Crystal & Space group & Case & Functional & Remark & Result \\
\hline
Cu2WP2Cl2 & - & W-site Ta (Ta_W) in a sheet, 1 out of 4 & PBEsol & - & net spin moment of the cell 1 μB; largest spin moment on one atom 0.134 μB \\
(11-20) WC-type NbN surface & - & film thickness 5.9 Å & RPBE & doubtful: it includes the strain energy of another functional's geometry & surface energy 2.58 J/m² \\
(11-20) rhombohedral ZnSiPAs surface & R3m, no. 160 & film thickness 5.7 Å & LDA & - & surface energy 0.88 J/m² \\
trigonal Ga2AlSb3 & P3m1, no. 156 & - & SevenNet-0+D3(BJ) (machine-learned potential) & - & volume 29.0 Å³ per atom \\
Sn3Si3Ge2 & Cm & - & r²SCAN & - & density 4.669 g/cm³; mean distance to the nearest neighbour 2.515 Å; lattice constant a 15.62 Å; lattice constant b 4.155 Å; lattice constant c 7.231 Å; β of the conventional cell 117.4 ° \\
rhombohedral PbGeCSi & R3m, no. 160 & C-site P (P_C), dopant: P, 25% & PBE & - & density of states within about 0.4 eV of the Fermi level 0.187 states/eV per atom \\
Sc2InGaO6 & R3 & Pb substituting for Ga, 1 in 4 & HSE06 & - & computed widest gap near the Fermi level 1.972 eV; computed gap between filled and empty levels 1.082 eV; net spin moment of the cell 1 μB; largest spin moment on one atom 0.278 μB \\
(11-20) trigonal Ga2NP surface & P3m1, no. 156 & film thickness 7.0 Å & PBE+D3(BJ) & - & ionization potential 5.31 eV \\
cubic perovskite CsCdF3 & Pm-3m & neutral Cs vacancy, 40-atom cell & PBE & - & mean outward shift of the defect site's first shell of neighbours 0.105 Å; largest shift of a host atom 0.105 Å \\
monoclinic Hf2P3I3 & Pm, no. 6 & 2D sheet, 1 monolayer & PET-OMAD-S (machine-learned potential) & doubtful: it includes the strain energy of another functional's geometry & energy of formation -0.46 eV per atom \\
rhombohedral BiSbSe2Te & R3m, no. 160 & neutral antisite Te on the Bi sublattice (Te_Bi), 35-site supercell & r2SCAN+D3(BJ) & - & mean outward shift of the defect site's first shell of neighbours -0.074 Å; largest shift of a host atom 0.125 Å \\
(010) FeB-type ZrGe surface & - & film thickness 7.9 Å & PBE & - & work function 3.50 eV \\
orthorhombic Pt5NiSi3 & Amm2, no. 38 & - & PET-OMat-S (machine-learned potential) & - & energy of formation -0.60 eV per atom \\
(110) tetragonal NaBi surface & P4/mmm, no. 123 & film thickness 12.2 Å & PBEsol & - & work function 3.56 eV \\
orthorhombic HfTeHF & Pmmm, no. 47 & - & PBEsol & doubtful & mean distance from F to its 2 nearest neighbours 2.046 Å \\
monoclinic TiSn3Se8 & C2/m, no. 12 & Se-site Sb (Sb_Se) (site 3 of 4), dopant: Sb, 6.25% & PBE+D3(BJ) & - & mean distance from the doped site to its 3 nearest neighbours 2.728 Å; change in volume per atom 4.541 % \\